Formula  Space group  Theory  Result
FeCoPdNi  Pmmm  DFT (PBEsol)  density of states within about 0.2 eV of the Fermi level 0.727 states/eV per atom; spin polarisation near the Fermi level -61.23 %; largest spin moment on one atom 2.850 μB
B2NSb  R3m  DFT (PBE)  density of states within about 0.2 eV of the Fermi level 0.201 states/eV per atom; mean Fermi velocity 4.146 10⁵ m/s